compound, symmetry, theory, remark, bulk modulus divided by modulus of rigidity, speed of sound (longitudinal) [km/s], transverse elastic wave velocity vt [km/s], mean sound velocity vm [km/s], Debye characteristic temperature [K], glass limit of κ_lat [W/m·K]
Sr6PdAu2, "Pnnm, No. 58", DFT-r2SCAN, "metallic, and in good metals electrons carry most of the heat", 2.33, 2.72, 1.42, 1.59, 137, 0.26
Sr2Ag4ZnGa3, "P-4m2, No. 115", DFT-r2SCAN, "metallic, and in good metals electrons carry most of the heat", 3.66, 3.52, 1.57, 1.78, 189, 0.48
YCuGa2, "Cmcm, No. 63", DFT-r2SCAN, "metallic, and in good metals electrons carry most of the heat", 2.09, 4.84, 2.62, 2.92, 330, 0.81
Cu2MgS2, "P-3m1, No. 164", DFT-r2SCAN, -, 2.21, 5.61, 2.98, 3.33, 398, 1.0
CdI2-type MgI2, P-3m1, r2SCAN+rVV10, -, 1.71, 2.67, 1.53, 1.70, 156, 0.30
Ni3Pt2Ga2, C2/m, DFT-r2SCAN, "metallic, and in good metals electrons carry most of the heat", 3.45, 4.55, 2.08, 2.35, 297, 0.88
half-Heusler GdPtSb, -, DFT-r2SCAN, -, 2.15, 3.96, 2.12, 2.37, 243, 0.54
HfPt6Sb, "P4/mmm, No. 123", DFT-r2SCAN, "metallic, and in good metals electrons carry most of the heat", 3.65, 4.01, 1.80, 2.03, 238, 0.66
Rh3Cu2Sb, "P-3m1, No. 164", DFT-r2SCAN, "metallic, and in good metals electrons carry most of the heat", 3.29, 5.06, 2.35, 2.65, 328, 0.94
La5AgIn4, P4/mmm, DFT-r2SCAN, "metallic, and in good metals electrons carry most of the heat", 2.29, 3.40, 1.79, 2.00, 191, 0.40
La2PdPtGe4, "Amm2, No. 38", DFT-r2SCAN, "metallic, and in good metals electrons carry most of the heat", 2.22, 4.36, 2.31, 2.58, 278, 0.65
C12H18N4, "P2_1/c, No. 14", r2SCAN+rVV10, -, 2.43, 3.79, 1.95, 2.19, 321, 1.0
BaInGe, "P6_3/mmc, No. 194", DFT-r2SCAN, "metallic, and in good metals electrons carry most of the heat", 1.44, 3.66, 2.20, 2.43, 229, 0.45
Nb4FeGe3, I4/mcm, DFT-r2SCAN, "metallic, and in good metals electrons carry most of the heat", 1.94, 6.03, 3.33, 3.71, 440, 1.1
CaMgGe2O6, "C2/c, No. 15", DFT-r2SCAN, -, 1.81, 6.56, 3.70, 4.12, 537, 1.5
Ba2PdTiO6, "Fm-3m, No. 225", DFT-r2SCAN, -, 1.68, 6.70, 3.86, 4.28, 545, 1.5
SrCu2F8, "I-4, No. 82", DFT-r2SCAN, -, 3.70, 3.39, 1.51, 1.71, 216, 0.65
Pr(HPO3)(H2PO2)·2H2O, "P2_12_12_1, No. 19", r2SCAN+rVV10, -, 1.56, 3.78, 2.22, 2.46, 329, 0.92
WPdAu, "P4/nmm, No. 129", DFT-r2SCAN, "metallic, and in good metals electrons carry most of the heat", 4.61, 3.94, 1.62, 1.83, 216, 0.63
SrPt3In3, Pmmn, DFT-r2SCAN, "metallic, and in good metals electrons carry most of the heat", 4.27, 3.49, 1.47, 1.67, 178, 0.46
Co2NiGa3, "P4/mmm, No. 123", DFT-r2SCAN, "metallic, and in good metals electrons carry most of the heat", 2.30, 5.58, 2.93, 3.28, 428, 1.2
Co3Al2Si3O12, Ia-3d, r2SCAN+U, -, 1.97, 8.37, 4.60, 5.13, 724, 2.2
ZnNiP2O7, P-1, r2SCAN+U, -, 2.27, 6.76, 3.56, 3.99, 536, 1.6
Hf2AgN, "Cmcm, No. 63", DFT-r2SCAN, "metallic, and in good metals electrons carry most of the heat", 2.10, 4.54, 2.45, 2.74, 326, 0.84